Within r²SCAN, carbon on the nitrogen site adjacent to calcium on the aluminum site (C_{N}–Ca_{Al}) in aluminum nitride (charge 0) (remark: such values missed their lab check) is found to have an initial-state chemical shift of the nitrogen 1s binding energy, referenced to the perfect lattice, for the atom with the higher value of 2 distinct kinds lying 3.6 Å from the centre of the defect of 0.55 eV.

Al on Ga's site next to Sn on Ga's site in wurtzite GaN (P63mc) (charge +1) was studied in r²SCAN (remark: such values missed their lab check), where its N 1s E_B(defective) − E_B(pristine) in the initial-state picture for an atom 3.6 Å from the defect centre equals 0.51 eV.

Within r²SCAN, O on N's site next to Si on B's site in h-BN (P63/mmc) (at the measured lattice, charge -2) (remark: such values missed their lab check) is found to have a N 1s E_B(defective) − E_B(pristine) in the initial-state picture for an atom 3.7 Å from the defect centre of -1.96 eV, a N 1s E_B(defective) − E_B(pristine) in the initial-state picture for an atom 3.8 Å from the defect centre of -1.90 eV and an initial-state N 1s core-level binding-energy shift relative to the perfect crystal, averaged over 2 atoms 3.9 Å from the defect center of -2.12 eV.